Calculated properties

Mo₂S₂SeTe (#156), Bi atom occupying a Se lattice site (Bi_Se) (site 1 of 2), 1/6 substitution by DFT-HSE06 (remark: doubtful: the moment doesn't fit the electron count, so bands are partly filled on this k-mesh) => calculated gap between filled and empty levels 0.000 eV, net spin moment of the cell 0.503 μB, largest spin moment on one atom 0.037 μB
(010) Ti₂PtNiSi₂ surface (#11), thickness t = 5.6 Å by DFT-PBEsol => surface energy 2.65 J/m²
lithium aluminide (#166), Mg atom occupying a Li lattice site (Mg_Li), 12.5% Mg-doped, under +2% (111) epitaxial strain by DFT-PBEsol => lattice constant a 4.558 Å, lattice constant c 11.01 Å, mean distance from the doped site to its 8 nearest neighbours 2.823 Å, change in volume per atom 1.022 %
ScAl₄InN₆ (#8) by PET-OMAD-S (machine-learned potential) => shear modulus (Hill average) 141.2 GPa, Young's modulus (Hill average) 351.5 GPa, highest zone-centre vibration of the computed cell 758.2 cm⁻¹, energy of mixing from Sc5InN6 and Al5InN6 in the C2/m structure 57.83 meV/atom
(100) Ga₂AlPAs₂ surface (#119), thickness t = 7.9 Å by DFT-PBE => ionization potential 5.20 eV
zinc-blende ZnS (F-43m), (110) surface, 15.4 Å film by HSE06@PBE => calculated band gap 3.34 eV [lab value: bulk ZnS (sphalerite, F-43m): band gap 3.54 eV (298 K)]
(112̄0) InAlAsSb surface (#160), thickness t = 6.5 Å by DFT-PBE => electron affinity 4.68 eV
FeCoNi (P2/m), (001) surface, 12.3 Å film by DFT-PBE => net magnetic moment 1.67 μB per atom